- Ti occupying Cu sites at the (211) twin boundary of θ-CuAl₂, solute at the Cu site with the most free volume, 1 atom per 0.74 nm²: r2SCAN (remark: not checked against measurements; the solute has traded sites with a host atom; the solute relaxes over 1 Å off that site) ΔE_seg from a substitutional site in bulk CuAl₂ (negative = attractive) -1.16 eV